Computed values

Task: estimate the LDA result for Hg$_2$CdMgTe$_4$ (P-42m, #111).
Answer: ΔH$_f$ -0.32 eV/atom

Q: What does HSE06 give for SnHgAg$_2$Se$_3$S (Cm, #8)?
A: The ΔH$_f$ is -0.33 eV/atom.

Task: estimate the PBEsol+D3(BJ) result for CdZn4Se2Te3 (R3m) (remark: doubtful: it includes the strain energy of another functional's geometry).
Answer: ΔH$_f$ -0.37 eV/atom

Task: estimate the r²SCAN result for LuAcNa$_2$S$_4$ (P2/m, #10).
Answer: ΔH$_f$ -2.08 eV/atom

Q: What does PBEsol give for PtTiSc$_2$N (P4/mmm, #123)?
A: The ΔH$_f$ is -1.29 eV/atom.

Q: What does PBEsol give for Pb$_4$S$_2$SeTe (R3m, #160)?
A: The ΔH$_f$ is -0.50 eV/atom.

Task: estimate the optB88-vdW result for LaAgGa6 (P4/mmm).
Answer: ΔH$_f$ -0.31 eV/atom

Q: What does MACE-MPA-0 (machine-learned potential) give for Ta$_2$AlScO$_8$ (Imm2, #44)?
A: The ΔH$_f$ is -3.19 eV/atom.

Q: What does HSE06 give for Ni$_3$ZnY$_2$ (R-3m, #166)?
A: The ΔH$_f$ is -0.33 eV/atom.

Q: What does r2SCAN+D3(BJ) give for Ag$_2$CaSe$_4$ (I4$_1$/a, #88)?
A: The ΔH$_f$ is -0.60 eV/atom.

Q: What does r²SCAN give for ordered Cs$_{1.5}$Rb$_{0.5}$Se (P-4m2, #115)?
A: The ΔH$_f$ is -1.27 eV/atom.

Q: What does LDA give for RuPtZnAl (F-43m)?
A: The ΔH$_f$ is -0.62 eV/atom.